Computed values

formula & system & functional & remark & change in adsorbate binding energy from the clean surface (positive = weakened, negative = strengthened) [eV] \\
\hline
CO2 adsorbed on Ru(0001) already carrying 11.8 O adatoms per square nanometre & 1.02 nm² cell & RPBE//rev-vdW-DF2 & the same calculation in rev-vdW-DF2 missed its lab check on clean surfaces; it binds differently on the clean surface & -0.27 \\
SiHI2 adsorbed on Si-terminated CoSi2(111) precovered with 4.0 (Cp) per nm² & 1.49 nm² cell & RPBE//rev-vdW-DF2 & the same calculation in rev-vdW-DF2 missed its lab check on clean surfaces; the layer rearranges into a higher form than its reference, and a lower one may exist; an adsorbed state may be short-lived; the clean surface's cell may differ in width & 2.47 \\
H2 adsorbed on Mo(110) already carrying 2.7 CH2CHCH2 adsorbates per square nanometre & 1.12 nm² cell & r²SCAN+rVV10//rev-vdW-DF2 & the same calculation in rev-vdW-DF2 missed its lab check on clean surfaces; it may split as it lands & -0.03 \\
HCO adsorbed on Rh(111) already carrying 4.0 CHC adsorbates per square nanometre & 1.01 nm² cell & rev-vdW-DF2 & this method missed its lab check on clean surfaces; the surface itself rearranges; the layer rearranges into a lower form than its reference; an adsorbed state may be short-lived & 0.10 \\